According to DD-PBE0 on HSE06 geometries, C on Si's site next to a vacancy of Si in 3C-SiC (space group F-43m) (3C polytype, charge -1, spin 3/2, about Cs symmetry) (remark: such values missed their lab check; not corrected for spin contamination; values under 150 MHz may be the supercell's) has an electron spin dipole-dipole part of the fine-structure parameter D of -345 MHz and a magnitude of the zero-field splitting parameter E (spin-spin contribution only) of 95 MHz.